Calculations on Eu2VMoO6 [P-1] with r2SCAN+U yield an average Bader volume of Eu of 16.0 Å³, an average Bader volume of V of 7.5 Å³, an average Bader volume of Mo of 10.2 Å³ and an average Bader volume of O of 12.0 Å³.
With r2SCAN meta-GGA, we obtain for RhBa2O5 [Pnma, no. 62] a mean atoms-in-molecules (AIM) charge on Ba of 1.61 e, a mean atoms-in-molecules (AIM) charge on Rh of 1.94 e and a mean atoms-in-molecules (AIM) charge on O of -1.03 e.
Calculations on Li2HPO3·H2O [P21/c] with r2SCAN+rVV10 yield a formation energy per atom of -1.8 eV atom⁻¹.
Calculations on In2AgBaGe [Imm2, no. 44] with r2SCAN meta-GGA yield a ⟨ε_2^inter⟩ (800–2500 nm) of 25.